We ran r2SCAN meta-GGA on the (1 0 0) surface plane of FeAl₂N₃ in #119 and found that its surface formation energy is 2.2 J m⁻².
When the (11-20) surface plane of MgTiAs₂O₆ in #156 is calculated with r2SCAN meta-GGA (remark: may be polar), the surface formation energy is 1.3 J m⁻².
When the (3 1 6) surface plane of W₇N in #87 is calculated with r2SCAN meta-GGA, the surface formation energy is 3.3 J m⁻².
When the (3 1 0) surface plane of NaBaAgSiTe₄ in #82 is calculated with r2SCAN meta-GGA, the surface formation energy is 0.3 J m⁻².
We ran r2SCAN meta-GGA on the (001) surface of Hf2ZnGe2As2 in P-4m2 and found that its surface formation energy is 1.0 J m⁻².
When the (1 0 -1) surface plane of (BF₃)(SOF₂)(CF₄)₂ in #1 is calculated with r2SCAN+D4, the surface formation energy is 0.1 J m⁻².
We ran r2SCAN+rVV10 on the (1 0 0) surface plane of InGeP in #31 and found that its surface formation energy is 1.0 J m⁻².
We ran r2SCAN+rVV10 on the (11-2) surface of AlSb in Cm and found that its surface formation energy is 0.6 J m⁻².
When the (10-11) surface plane of V₃W in #166 is calculated with GGA-PBEsol, the surface formation energy is 3.2 J m⁻².
When the (01-12) surface plane of P₂Te₂S in #166 is calculated with r2SCAN+rVV10 (remark: perhaps lowered by a distortion), the surface formation energy is 0.2 J m⁻².
We ran r2SCAN+rVV10 on the (0 1 0) surface plane of CdZn₂I₆ in #7 and found that its surface formation energy is 0.3 J m⁻².
We ran r2SCAN meta-GGA on the (1 1 6) surface plane of CuAlGeSiAs₄ in #82 and found that its surface formation energy is 0.9 J m⁻².
When the (0 2 1) surface plane of BPH₄ in #38 is calculated with r2SCAN+rVV10, the surface formation energy is 0.2 J m⁻².
We ran GGA-PBEsol on the (10-13) surface plane of YNiAs in #194 (without spin polarization) and found that its surface formation energy is 1.6 J m⁻².
When the (10-10) surface plane of tungsten monoboride in #187 is calculated with r2SCAN meta-GGA, the surface formation energy is 1.3 J m⁻².
We ran r2SCAN meta-GGA on the (01-12) surface plane of InAl(BO₃)₂ in #148 and found that its surface formation energy is 1.2 J m⁻².